Simulation summary

Hf₂TiIr₉ (P-3m1, #164)
functional: r²SCAN
density ρ: 19.69 g/cm^3
average nearest-neighbor distance ⟨dNN⟩: 2.742 Å
lattice parameter a: 5.538 Å
cell length c: 6.779 Å
avg. distance from Ti to its 12 NNs: 2.750 Å
avg. distance from Hf to its 12 NNs: 2.778 Å

Ta₇Cr (Cmmm, #65)
functional: PBEsol
D(E) averaged from about 0.2 eV below to about 0.2 eV above EF: 1.261 states/eV per atom